Q: What does r²SCAN+U give for RaSr2Mn2Si4O14 (space group C2)?
A: The second-order elastic constant C46 is 6.5 GPa.

Q: What does r2SCAN give for Ni4PdPt3 (space group P4/mmm)?
A: The bare conduction-electron plasma energy Ep is 6.19 eV, the smallest principal value of unscreened ħω_p is 6.00 eV, the Q_LSP (−ε′/ε″) at 633 nm is 0.77, the percentage of solar radiation absorbed by an opaque slab is 27 %, the luminous transmittance of a 10 nm thick film is 25 % and the hyperbolic bandwidth is 0.00 eV.

Q: What does HSE06 give for CaHf4N6 (space group Cmcm)?
A: The theoretical energy band gap is 1.54 eV.

Task: estimate the r2SCAN result for Ba3Pd4Zn2In2 (space group P-3m1).
Answer: B0 47 GPa

Task: estimate the r²SCAN shifted to the HSE06 gap with spin–orbit coupling result for Cs2CaPuO6 (space group Fm-3m).
Answer: direct absorption coefficient at 589 nm 5.8 per μm and ideal solar cell efficiency η (thickness L = 0.5 μm, direct absorption) 20.5 %

Q: What does r²SCAN shifted to the HSE06 gap give for langasite-type La3Ga5GeO14?
A: The direct optical absorption onset E_onset at 1 μm⁻¹ is 5.34 eV, the theoretical excess of the optical onset over the energy gap is 0.11 eV, the direct optical absorption onset E_onset at 10 μm⁻¹ is 5.95 eV, the direct absorption coefficient at 589 nm is 0.00 per μm and the ideal solar cell efficiency η (thickness L = 0.5 μm, direct absorption) is 0.0 %.

Task: estimate the r2SCAN result for KHgBe2F8 (space group C2/m).
Answer: formation energy -2.64 eV/atom

Q: What does r2SCAN give for laurionite-type Ba(OH)Cl?
A: The second-order elastic constant C44 is 22.1 GPa, the second-order elastic constant C55 is 24.8 GPa and the second-order elastic constant C66 is 16.7 GPa.

Task: estimate the r2SCAN result for SrC2O4·H2O (space group P-1).
Answer: average partial charge on strontium by Bader partitioning 1.70 e, average partial charge on hydrogen by Bader partitioning 0.62 e, average partial charge on carbon by Bader partitioning 1.75 e and average partial charge on oxygen by Bader partitioning -1.29 e

Task: estimate the r2SCAN result for Sr3LaAl3TaO12 (space group Amm2).
Answer: density of states at the Fermi level 0.26 per eV per atom

Task: estimate the r2SCAN result for Sc2CH2 (space group P-3m1).
Answer: average QTAIM atomic volume of Sc 9.9 Å^3, average QTAIM atomic volume of C 17.3 Å^3 and average QTAIM atomic volume of H 8.4 Å^3

Q: What does r2SCAN give for YZnPO (space group R-3m)?
A: The Vzz at the Y nucleus is -0.028 ×10²¹ V/m², the asymmetry parameter η of the Y EFG tensor is 0.00, the Vzz at the Zn nucleus is 3.58 ×10²¹ V/m², the asymmetry parameter η of the Zn EFG tensor is 0.00, the Zn quadrupolar coupling magnitude is 10.6 MHz and the highest NQR transition frequency for Zn is 3.17 MHz.